Calculated properties

We ran DFT (r2SCAN) on CaTe₂O₅ (No. 14) and found that its electronic permittivity is 3.55, its lowest optical vibration at Γ is 55 cm⁻¹ and its highest vibration at Γ, with the longitudinal shift is 796 cm⁻¹.
When a Ti₂AsTe₂(0001) slab (No. 166) is calculated with r²SCAN+D4, the work function is 4.99 eV.
We ran r²SCAN+U on Fe₈Co₃ZnO₁₆ (No. 8) and found that its density is 5.27 g/cm³ and its energy above competing phases is 4 meV/atom.
When TlNaS₃ (No. 36) is calculated with HSE06 with spin-orbit coupling, the excess of the least direct gap over the band gap by HSE06 with spin-orbit coupling is 0.07 eV and the narrowing of HSE06's band gap by spin-orbit coupling is 0.04 eV.
When silicocarnotite-type Y₂Ca₃Si₃O₁₂ is calculated with DFT (r2SCAN), the bulk modulus is 86 GPa.
When Sc₄Ba₃O₉ (No. 166) is calculated with hybrid DFT (HSE06), the theoretical least direct gap is 5.24 eV.
We ran DFT (r2SCAN) on a PtTi₃C(010) slab (No. 63) and found that its work function is 4.00 eV.
We ran DFT (r2SCAN) on PdTa₄₄B₉₀ (No. 12) and found that its formation energy is -0.66 eV/atom.
When As4Se4 (P21/c) is calculated with DFT (r2SCAN), the electronic permittivity by r2SCAN is 7.94.
When Th6Mn23-type Y6Fe23 (Fm-3m) is calculated with DFT (r2SCAN), the bulk modulus is 117 GPa.
When NiCo₂Y₂B₆ (No. 65) is calculated with DFT (r2SCAN), the magnetic moment is 0.00 μB/atom.
We ran DFT (r2SCAN) on a ZnPtCa(101) slab (No. 62) and found that its surface energy is 0.92 J/m2.
We ran DFT (r2SCAN) on RhMn₂Ti₃ (No. 123) and found that its bulk modulus is 162 GPa.
When In₇Ba₂Ge (No. 115) is calculated with DFT (r2SCAN), the magnetic moment is 0.00 μB/atom.
We ran r²SCAN+U, with Nd³⁺ and U = 5 eV on Nd₂SrSe₄ (No. 122) (U: 5, valence: 3) and found that its band gap with the 4f electrons by r2SCAN+U is 2.01 eV.
We ran r²SCAN, without spin-orbit coupling, at 300 K on CaGa4O7 (C2/c) and found that its density-of-states mass of the electrons is 0.37 mₑ and its density-of-states mass of the holes is 6.19 mₑ.